{"formula": "wurtzite ZnO", "sg": "P63mc", "case": "Na on Zn's site next to interstitial H, charge 0, Cs symmetry, local vibrational mode: the 3rd highest of 4, a bend or wag of H across its bond to O", "xc": "RPBE at r2SCAN's lattice", "harmonic wavenumber ν̃ [cm⁻¹]": 819}
{"formula": "amorphous InGaO_x (In/Ga = 1/2)", "case": "H atom (neighbours Ga at 1.79 Å (which has 3 O), Ga at 2.16 Å (4 O); nearest O at 2.32 and 2.51 Å; H at 0.910 Å) at an O vacancy holding two H (charge +1; as H2; the missing O was bonded to 4 Ga; nearest metals Ga at 1.9 Å, Ga at 2.2 Å, Ga at 2.3 Å, Ga at 2.3 Å and Ga at 3.3 Å)", "xc": "LAK on r2SCAN geometries", "remark": "not checked against measurements; a learned potential made the glass; this form is never the stable one in HSE06", "¹H isotropic hyperfine coupling constant [MHz]": 113, "¹H hyperfine coupling tensor principal component (smallest in magnitude) [MHz]": 89.0, "intermediate-magnitude principal value of the ¹H hyperfine tensor [MHz]": 92.0, "principal value of A(¹H) with the largest magnitude [MHz]": 159}
{"formula": "interstitial O in amorphous InGaZnO4", "case": "at a site where it rests at charge 0 as a peroxide ion, with O bonded to Ga at 1.98 Å, Zn at 2.23 Å, In at 2.25 Å, and O bonded to Ga at 1.97 Å, Zn at 2.43 Å, Fermi level at the conduction band minimum, against ½O2", "xc": "DD-PBE0", "remark": "a learned potential made the glass; not checked against measurements, and a related check on crystals missed; a single hole may be bound too weakly; one site in one model", "E_form, charge state -1 [eV]": -0.42}
{"formula": "fcc Rh(111) roughened by a compact island of about half a monolayer of its own atoms", "case": "100 Å² surface cell", "xc": "r2SCAN + Boltzmann transport", "remark": "this method missed its lab check", "complement of the specularity parameter, 1 - p (0 for specular scattering)": 0.877, "excess resistivity × film thickness per surface, thick-film limit [μΩ cm nm]": 4.55}